Calculations on the etch step (*N)2(*NH)SiH + HF(g) + HF(g) → (*N)2SiHF···*NH2 + HF(g) (HF adding across the Si-N back bond (to *NH), with a second HF as the proton's relay) on β-Si$_{3}$N$_{4}$(0001) with 6.0 Si-H and 6.0 NH per nm² (1.50 nm² surface cell) with RPBE//r²SCAN+rVV10 (remark: not checked against measurements) yield a co-adsorption energy of the two reactant molecules (negative if bound) of -0.53 eV, a net energy change from isolated reactants to isolated products of 0.42 eV, a relative energy of the adsorbed product state (separated reactants = 0) of 0.18 eV and an E$_{des}$ of the gaseous product of 0.24 eV. Calculations on the etch step (*O)2Si(OH)2 + HF(g) + HF(g) → (*O)SiF(OH)2 + *OH + HF(g) (HF breaking the Si-O back bond, with a second HF as the proton's relay) on amorphous SiO$_{2}$ (4.1 OH/nm²) (Si site with initial Si–O bond lengths of 1.60, 1.63, 1.64 and 1.64 Å, cell area 1.45 nm²) with rev-vdW-DF2//r²SCAN+rVV10 (remark: not checked against measurements; one patch of a glass that a learned potential made; one site of one small amorphous model; the surface is metastable, as it has a lower form) yield a co-adsorption energy of both molecules before reaction (negative if bound) of -1.27 eV, an energy of reaction between the separated reactants and the separated products of -0.44 eV, a lowest reaction energy found among the sites, separated reactants to separated products of -0.81 eV and a reaction energy with products still adsorbed, relative to the separated reactants of -0.66 eV.